First-principles data

[RPBE//rev-vdW-DF2] an adlayer of Me-amd on Al/Cu-terminated η2-CuAl(001) (axes b < c < a), 1.23 nm² cell, Me-amd: N,N'-dimethylacetamidinate (remark: not checked against measurements; the surface itself rearranges; at best metastable in rev-vdW-DF2; may be far too high, as forms that rebuild the surface were set aside): mean formation energy per adsorbate at 4.9 per nm², referenced to CH4(g), NH3(g) and H2(g) = 6.37 eV
[optB88-vdW//rev-vdW-DF2] Al(CH3)* on Al/Cu-terminated θ-CuAl2(101), supercell area of 1.41 nm² (remark: not checked against measurements; at best metastable in rev-vdW-DF2): mean energy of formation per adsorbate from Al(s), CH4(g) and H2(g) at 11.4 per nm² = 0.54 eV
[RPBE//rev-vdW-DF2] CH3O adsorbed on Co/Si-terminated CoSi2(110), supercell area of 1.21 nm² (remark: not checked against measurements; the surface itself rearranges; at best metastable in rev-vdW-DF2; lies above a mixture of thinner and denser layers in rev-vdW-DF2): mean formation energy per adsorbate at 11.5 per nm², referenced to CH4(g), H2O(g) and H2(g) = 1.79 eV
[optB88-vdW//rev-vdW-DF2] NiAl(100)-Al surface carrying an atomic Ni adlayer, supercell area of 1.0 nm² (remark: not checked against measurements): average formation energy per adsorbate with respect to solid Ni, 1.0 adsorbates/nm² = -0.28 eV, average formation energy per adsorbate with respect to solid Ni, 10.0 adsorbates/nm² = -0.31 eV, average formation energy per adsorbate with respect to solid Ni, 12.1 adsorbates/nm² = -0.29 eV, average formation energy per adsorbate with respect to solid Ni, 23.1 adsorbates/nm² = -0.03 eV
[rev-vdW-DF2] Ni2Al3(10-11)-Al surface carrying an atomic O adlayer, supercell area of 1.21 nm² (remark: not checked against measurements; the surface itself rearranges; lies above a mixture of thinner and denser layers in rev-vdW-DF2; may be far too high, as forms that rebuild the surface were set aside): integral formation energy per adsorbate at 14.1 nm⁻², referred to gaseous O2 = -4.36 eV
[rev-vdW-DF2] adlayer of PtCp on Pt(111), supercell area of 1.69 nm² (remark: not checked against measurements; at best metastable in rev-vdW-DF2; a forced packing, past saturation): mean energy of formation per adsorbate from Pt(s), CH4(g) and H2(g) at 5.9 per nm² = 6.21 eV
[rev-vdW-DF2] adlayer of atomic Al on Al-terminated D023-ZrAl3(110), supercell area of 1.47 nm² (remark: not checked against measurements; lies above a mixture of thinner and denser layers in rev-vdW-DF2): average formation energy per adsorbate with respect to solid Al, 4.1 adsorbates/nm² = 0.09 eV, average formation energy per adsorbate with respect to solid Al, 6.1 adsorbates/nm² = 0.08 eV, average formation energy per adsorbate with respect to solid Al, 8.2 adsorbates/nm² = 0.05 eV, average formation energy per adsorbate with respect to solid Al, 10.2 adsorbates/nm² = 0.02 eV, average formation energy per adsorbate with respect to solid Al, 12.2 adsorbates/nm² = 0.01 eV, average formation energy per adsorbate with respect to solid Al, 14.3 adsorbates/nm² = 0.03 eV
[r2SCAN+rVV10//rev-vdW-DF2] RhCp-covered Rh (100) surface, supercell area of 1.16 nm² (remark: not checked against measurements): mean energy of formation per adsorbate from Rh(s), CH4(g) and H2(g) at 0.9 per nm² = 4.85 eV, mean energy of formation per adsorbate from Rh(s), CH4(g) and H2(g) at 1.7 per nm² = 4.95 eV, mean energy of formation per adsorbate from Rh(s), CH4(g) and H2(g) at 2.6 per nm² = 5.02 eV, mean energy of formation per adsorbate from Rh(s), CH4(g) and H2(g) at 3.4 per nm² = 5.02 eV
[r2SCAN+rVV10//rev-vdW-DF2] SiH on Ir(100), supercell area of 1.19 nm² (remark: a forced packing, past saturation): average formation energy per adsorbate at a coverage of 14.3 nm⁻², relative to gas-phase SiH4 and H2 = -1.88 eV
[RPBE//rev-vdW-DF2] an adlayer of atomic N on Si/Ti-terminated Ti5Si3(0001), 1.44 nm² cell (remark: not checked against measurements; the surface itself rearranges; a forced packing, past saturation; the program warned about an electronic state): integral formation energy per adsorbate at 20.1 nm⁻², referred to gaseous N2 = -0.83 eV